Q: What does ωB97M-V/SMD//B3LYP-D4 give for oxalic acid cleavage of the Ga-O bond in Ga(OH)2(H2O)-OGa(OH)2(H2O), a cluster model of Ga2O3, in aqueous solution (3 further explicit waters, etchant at 1 mol/L, a path on which the metal first binds the new group) (remark: this method missed its lab check; no saddle was found, so a constrained structure stands in for it; includes the metal's uptake of water; the metal may hold too few waters; forms with a further bridge, which can be much lower, were left out)?
A: The G(TS2) − ΣG(isolated reactants) for the Ga–O bond-forming step at 25 °C is -35.7 kJ/mol.

Task: estimate the r2SCAN+rVV10 result for the etch step (*Ge)(*Si)(*SiH)GeH + H2O(g) → (*Si)(*SiH)GeH(OH) + *GeH (H2O breaking the Ge-Ge back bond) on H-terminated Si0.5Ge0.5(100)-(2×1) with one H per dimer atom (at the Ge that starts bonded to H at 1.54, Si at 2.40, Si at 2.46 and Ge at 2.44 Å, whose 2.44 Å bond breaks, 1.22 nm² cell) (remark: one random arrangement of the alloy).
Answer: r(Ge–O) (newly formed bond, product) 1.81 angstrom and r(Ge–H) (newly formed bond, product) 1.53 angstrom

Task: estimate the r2SCAN-D4/SMD//B3LYP-D4 result for Si-Ge bond oxidation in an aqueous medium with HO2⁻ as the oxidant (SiGe represented by a Si(GeH3)(OH)2-GeH3 cluster) (4 further explicit waters, etchant at 1 mol/L, multistep oxidation) (remark: this method missed its lab check).
Answer: G(reactant complex) − G(separated reactants) at 25 °C -20.7 kJ/mol, ΔG of TS1 for Si-O bond formation at 25 °C with respect to the separate reactants 18.5 kJ/mol, ΔG(INT) vs. separated reactants (adduct, 25 °C) -13.2 kJ/mol, Gibbs free energy of TS2 (Ge–O bond formation, Si–Ge and O–O bond cleavage, H transfer) relative to the separated reactants at 25 °C -18.6 kJ/mol and Gibbs free energy change from the separated reactants to the product complex at 25 °C -479.3 kJ/mol

Q: What does r2SCAN give for an O atom (bonded to 4 In at 2.12 to 2.28 Å) (the higher in coupling of 2 such) in glassy In2O3 (defect-free, quenched sample 7) (remark: such values missed their lab check; a learned potential made the glass)?
A: The electric quadrupole coupling constant C_Q of the O-17 nucleus is 2.25 MHz and the asymmetry parameter of the nuclear quadrupole interaction is 0.24.

Q: What does HISS give for the F-for-O substitution in amorphous Ga-Zn oxide with 5 Ga to every 1 Zn (at an O site originally bonded to Ga at 1.81 Å, Ga at 1.92 Å, Zn at 2.02 Å) (remark: a learned potential made the glass; not checked against measurements; one site in one model; the ion has left its site, so it's more like an interstitial near a neutral vacancy)?
A: The E_c − ε(+1/-1) is -0.21 eV.

Task: estimate the r2SCAN result for the F-Ga pair (F_O–Ga_Mg) in MgO (space group Fm-3m) (in its lowest form at each charge) (remark: the pair may not be bound; not checked against measurements).
Answer: relaxation volume of the defect with charge +2, electron chemical potential at the VBM 4.0 Å3, relaxation volume at charge +2, Fermi level at the bottom of the conduction band 23.6 Å3, lower bound over defect orientations of the formation energy change per unit tensile biaxial strain in the (001) plane, charge +2, Fermi level at VBM -71 meV/%, maximum dE_f/dε over defect orientations for biaxial tensile strain in the (001) plane, q = +2, E_F at the VBM -31 meV/%, dE_f/dε for uniaxial stress ∥ [110] (ε > 0 in tension, q = +2, E_F = E_VBM, min. over orientations) -34 meV/% and max ∂E_form/∂ε for [110] uniaxial stress, tension positive, maximum taken over orientations, charge state q = +2, ε_F = VBM -15 meV/%

Q: What does DD-r2SCAN give for the Al-Y pair (Al_Ti–Y_Ti) in anatase TiO2 (space group I41/amd) (in its lowest form at each charge) (remark: not checked against measurements)?
A: The relaxation volume in charge state 0 is 14.8 Å3, the biaxial strain coefficient of the formation energy, (001) plane, tensile strain positive, charge state q = 0 is -10 meV/%, the dE_f/dε for uniaxial stress ∥ [100] (ε > 0 in tension, q = 0, min. over orientations) is -47 meV/% and the highest slope of formation energy vs. tensile strain among defect orientations, uniaxial stress along [100], charge 0 is 39 meV/%.

Task: estimate the r2SCAN result for an extra Pt atom in hydrogenated amorphous silicon nitride (SiN:H) with 20% H (mean over cells' lowest sites) (remark: not checked against measurements; the glass is a bond-switching model; charge or spin leaves the guest in some cells).
Answer: ε(+2/0) − E_v 0.45 eV and acceptor ionization energy (0/-1) 3.07 eV

Q: What does rev-vdW-DF2//r2SCAN+rVV10 give for a neutral Bi atom on Ge's site in H-covered Ge(111) (1.25 nm² cell) (remark: r2SCAN+rVV10 missed its lab check)?
A: The segregation energy from the eighth atomic layer to the top atomic layer (negative if favourable) is 0.07 eV, the segregation energy to the second atomic layer, referenced to the eighth layer (negative if favorable) is 0.11 eV, the E_seg(8→3) (negative = favourable) is -0.01 eV, the E_seg, L8 → L4 (negative if favorable) is 0.02 eV and the ΔE_seg, L8 → L1 plus desorption of that site's H as ½ H2 (negative if favourable) is -1.40 eV.

Q: What does r2SCAN give for Os replacing Al (Os_Al) in RuAl (space group Pm-3m) (remark: not checked against measurements)?
A: The Os impurity formation energy, referenced to bulk Os and bulk Al is 2.07 eV.

Q: What does r2SCAN-D4//ωB97X-D3(BJ) give for the gas-phase ion-pair formation e⁻ + W(C2Me2)(CO)5 → W(C2Me2)(CO)4⁻ + CO⁺ + e⁻ (C2Me2: 2-butyne) (remark: not checked against measurements)?
A: The thermochemical reaction threshold ΔE(0 K) is 13.66 eV.

Task: estimate the PBEsol ΔSCF on r2SCAN+rVV10 geometries result for a surface O atom (bonded to Zn and Ga, and to Ti of the adsorbate; 0.5 Å below the adsorbate-free surface's top heavy atom) beside the adsorbed product of the step O-Ti(NMe2)3* + H2O → O-Ti(NMe2)2(OH)* + HNMe2 (earlier: Ti(NMe2)4 binds at O-H and loses NMe2 as HNMe2) on amorphous InGaZnO4 with a surface OH density of 6.9 nm⁻² (coverage 0.86 per nm²) (remark: its lab check passed, but had no case like this; one small patch, and a learned potential made the glass; the surface is metastable, as it has a lower form; the product may have lower forms).
Answer: BE(O 1s) relative to E_vac of the surface prior to adsorption (single-line experimental calibration) 534.76 eV and O 1s chemical shift referenced to the substrate's own O 1s line 0.11 eV

Task: estimate the RPBE result for threefold-coordinated Si atom bonded to two Si and one O, close to the HfO2/Si(001) interface (0.4 Å into the Si from interface 1, the upper (001) face of Si against HfO2, total charge 0, reaction: Si• + HCl → Si-Cl + H) (remark: one path at one site in one model; the released atom ends up bonded, not free; a doubtful saddle; no saddle lies above both ends; more than one step, with one saddle converged; r2SCAN's zero-point terms may not suit the hybrids; not checked against measurements).
Answer: apparent reaction barrier measured from the isolated neutral dangling bond and gaseous HCl 1.64 eV

Q: What does RPBE//r2SCAN+rVV10 give for the reaction Ga(C2H5)3(g) + H* → Ga(C2H5)2* + C2H6(g) (exchange with a surface group; the molecule's C atom bonds to the surface group's H atom, and the rest of the molecule stays on the surface) at a surface P atom on H-covered In0.5Ga0.5P(001)-2×2 (one H on each dimer, 1.28 nm² cell) (remark: not checked against measurements; one random arrangement of the alloy)?
A: The activation barrier relative to the adsorbed state is 0.62 eV, the saddle-point energy relative to the separated reactants is 0.85 eV, the activation energy of the reverse reaction starting from the adsorbed products is 1.18 eV and the ΔE‡_overall, largest rise from any state to a subsequent one, desorption step included is 0.85 eV.

Task: estimate the r2SCAN+rVV10 result for polar orthorhombic (Pca21) ZrO2 with Sr on 6.25% of the cation sites and Mo on 6.25% of the cation sites (stress-free, one quasi-random Zr28Sr2Mo2O64 cell, uniform polarization reversal with the polar and spacer layers swapping roles) (remark: not checked against measurements).
Answer: transition-state energy for polarization switching, relative to the initial polar state 14.9 meV per formula unit, ΔE between final and initial polarization states, E_final − E_initial, with dopants kept on their original sites -5.6 meV per formula unit and half the switched polarization along c 51.0 μC/cm2

Q: What does r2SCAN give for the Cl-N pair (Cl_S–N_S) in molybdenite (MoS2) (space group P63/mmc) (2H polytype, at the measured lattice, charge 0, C3v symmetry, local vibrational mode: the 3rd highest of 3, mostly of atoms other than the defect's N, in a phonon gap) (remark: its lab check passed, but had no case like this)?
A: The harmonic wavenumber ν̃ is 258 cm^-1 and the harmonic vibrational frequency with the defect's ¹⁴N replaced by ¹⁵N is 258 cm^-1.

Q: What does r2SCAN+rVV10 give for wurtzite AlN with Fe on 8.33% of the cation sites (stress-free, one quasi-random Al44Fe4N48 cell, lowest unconstrained path found for polarization reversal in 48 formula units) (remark: not checked against measurements)?
A: The transition-state energy for polarization switching, relative to the initial polar state is 91.5 meV per formula unit.

Task: estimate the LAK on r2SCAN geometries result for an O atom (bonded to 1 In and 3 Zn; 3.07 Å from the defect) at an O vacancy (charge 0; the missing O was bonded to 2 In and 1 Zn; nearest metals Zn at 1.2 Å, In at 1.9 Å, In at 2.1 Å, Zn at 3.2 Å and Zn at 3.4 Å) in indium zinc oxide (amorphous, 1 In per 3 Zn) (remark: such values missed their lab check; a learned potential made the glass).
Answer: electric quadrupole coupling constant C_Q of the O-17 nucleus 2.53 MHz

Q: What does r2SCAN+rVV10 give for the reaction B-C + HBr → B-Br + H-C of one molecule with one B-C bond in H-containing amorphous SiBCN (8 at.% H, simulated as Si28B24N54C8H10) (at one 1.61 Å bond picked for a low transition state and for a low product, with the attacked B bonded to 2 N and 1 C, and the leaving C to 4 B at angles of 109°, 111° and 118° to the bond) (remark: the glass is a bond-switching model; this glass's gap and easiest reactions may be those of defects)?
A: The ZPE(pre-reaction complex) − ZPE(free molecule) − ZPE(empty glass) is 0.04 eV, the transition-state ΔZPE with respect to the free molecule and the bare glass is -0.04 eV and the ZPE correction to ΔE_rxn (relative to the separated gas molecule and glass) is 0.18 eV.

Q: What does HSE06 give for a vacant O site near the interface between SiO2 and relaxed Si0.25Ge0.75(001) (3.1 Å into the amorphous SiO2 from interface 1, at a site bonded to 2 Si) (remark: one site in one model; one charge is only metastable; not converged with the cell's size; this method missed its lab check)?
A: The E_t − E_v (+2/+1), Si0.25Ge0.75 is -0.70 eV, the depth of the (+2/+1) level below the Si0.25Ge0.75 conduction band minimum is 1.53 eV, the (+2/+1) charge transition level above the VBM of amorphous SiO2 is 3.65 eV, the (+2/+1) charge transition level below the CBM of amorphous SiO2 is 3.82 eV, the E_t − E_v (+2/0), Si0.25Ge0.75 is -1.67 eV and the depth of the (+2/0) level below the Si0.25Ge0.75 conduction band minimum is 2.50 eV.

Task: estimate the PBEsol with a finer k-mesh on r2SCAN+rVV10 geometries result for a polar o-phase (Pca21) Hf0.5Zr0.5O2 (001) layer between two grounded Si-terminated CoSi2 (001) contacts (8 cation planes thick, ordered alloy, fluorite-type CoSi2 strained to fit the film, abrupt single-domain model, polarization counted from cubic fluorite, with 1/2 O added and 1/2 H added for each outermost cation at its top interface, polarized away from the top interface) (remark: the same calculation in HSE06 missed its lab check; the electrode is strained by up to 5.1%; an electrode reconstructed).
Answer: electron barrier Φ_e at the interface with negative bound polarization charge 2.05 eV, electron SBH at the interface on the head side of the polarization vector 1.38 eV, p-type Schottky barrier with polarisation pointing away from the interface 1.97 eV and p-type Schottky barrier with polarisation pointing towards the interface 2.64 eV

Task: estimate the RPBE-D3//r2SCAN+rVV10 result for adsorbed CO on bare amorphous Al2O3 (coverage 0.90 per nm², intact) (remark: not checked against measurements; one small patch, and a learned potential made the glass).
Answer: E_ads (negative for stable adsorption) -0.55 eV

Q: What does PBEsol on rescaled r2SCAN geometries (VASP) give for Be on Au's site at the coherent twin boundary on (111) in Au (space group Fm-3m) (relative to its site in the bulk) (remark: not checked against measurements; a lower structure may be missing)?
A: The E_seg (hexagonal stacking, 0.0 Å from the fault midplane) is 0.009 eV and the site energy at 2.4 Å from the fault center (cubic stacking) is 0.012 eV.

Q: What does B3LYP-D4/C-PCM give for the second transition state in the aqueous cleavage of the Si-O bond of Si(OH)3-OH by HF with H3PO4 (3 further explicit waters, etchant at 1 mol/L, its parts already together, associative path; at this point: H transfer)?
A: The modulus of the imaginary frequency ω_i is 514 cm^-1.

Task: estimate the r2SCAN result for an O atom (bonded to 3 Ga and 1 Zn; 2.94 Å from the defect) at an O vacancy holding one H (charge -1; as H on metal; the missing O was bonded to 2 Ga and 1 Zn; nearest metals Ga at 1.5 Å, Ga at 1.5 Å, Zn at 2.1 Å, Zn at 3.5 Å and Zn at 3.6 Å) in amorphous InGaZnO_x (In/Ga/Zn molar ratio 1/4/1) (remark: such values missed their lab check; a learned potential made the glass; metals trap two of the electrons, and in HSE06 such forms are almost never as stable as charge +1).
Answer: electric quadrupole coupling constant C_Q of the O-17 nucleus -2.30 MHz and asymmetry parameter of the nuclear quadrupole interaction 0.49

Task: estimate the PBE0-D3(BJ) on r2SCAN+rVV10 geometries result for one HF molecule in amorphous Si30B8O72 (borosilicate glass, 4 B : 15 Si) (at one cell's bottleneck, in a ring of 6 Si, 2 B and 8 O atoms, centred 2.03 Å from the nearest atom of the undisturbed glass, closest contact H to O 1.54 Å) (remark: not checked against measurements; the glass is a bond-switching model).
Answer: gas permeation barrier, taken as the maximum insertion energy along the easiest path through the glass with respect to the free gas 0.25 eV and diffusion energy barrier ΔE_diff (top of the easiest pathway through the glass, with the lowest-energy site as zero) 0.70 eV

Task: estimate the ωB97M-V/C-PCM//B3LYP-D4 result for the aqueous cleavage of the Ti-O bond of Ti(OH)F2-OTi(OH)3 (a cluster model of TiO2) by water (3 further explicit waters, in pure water, hydrolysis) (remark: this method missed its lab check; the change with temperature is unreliable; the metal has fewer neighbors than in many solids, so may react far more easily than its film; the metal may hold too few waters; ωB97M-V's barriers on metals are below measured ones; forms with a further bridge, which can be much lower, were left out).
Answer: log10 of the per-bond transition state theory rate in s⁻¹ at 80 °C in pure H2O 3.7 and log10 of the per-bond transition state theory rate in s⁻¹ at 160 °C in pure H2O 5.2

Task: estimate the r2SCAN result for CdSe (space group F-43m) (in shear on (111) along [1-10], other stresses relaxed).
Answer: volumetric strain at a shear strain of 38.5% -7.6 %

Q: What does HSE06 give for an In vacancy with added 3 H near the interface of amorphous HfO2 on amorphous In2O3 (3.0 Å into the amorphous In2O3 from interface 1) (remark: one site in one model; includes a wider rearrangement of the stack; not checked against measurements)?
A: The binding energy of 3 H relative to free atoms (positive = bound), in charge state +3 before and after is 13.09 eV, the binding energy of 3 H relative to free atoms (positive = bound), in charge state +1 before and after is 12.13 eV, the binding energy of 3 H relative to free atoms (positive = bound), in charge state 0 before and after is 13.02 eV and the binding energy of 3 H relative to free atoms (positive = bound), with the Fermi level at the conduction band minimum of amorphous In2O3 is 12.39 eV.

Task: estimate the r2SCAN result for self-trapped holes (a peroxide at charge +2) in amorphous In-Ga-Zn oxide (In:Ga:Zn = 5:1:3) (remark: a learned potential made the glass; not checked against measurements, and a related check on crystals missed).
Answer: std. dev. over VBM sites of the (+2/0) CTL above the VBM 0.15 eV

Q: What does ωB97M-V/C-PCM//B3LYP-D4 give for the aqueous oxidation of the Ge-Ge bond of Ge(OH)2F-GeH3 (a cluster model of germanium) by HO2⁻ (3 further explicit waters, etchant at 1 mol/L, multistep oxidation) (remark: this method missed its lab check; probably too high, as this functional overestimates saddles with a long O-O bond; ωB97M-V's barriers for Ge and SiGe are far above those from measured etch rates)?
A: The largest free energy barrier at 25 °C measured from the reactants or any preceding minimum is 83.1 kJ/mol and the log10(k_Eyring/s⁻¹) per bond at 25 °C with 1 mol/L etchant is -1.8.

Task: estimate the RPBE result for a dangling bond of N3≡Ga• type near the Si3N4 interface with both polar faces of GaN (0.6 Å into the GaN from interface 1, the Ga face, (0001), of GaN against Si3N4, total charge 0, reaction: Ga• + H2 → Ga-H + H) (remark: one path at one site in one model; not checked against measurements).
Answer: E(separated products) − E(separated reactants) 1.56 eV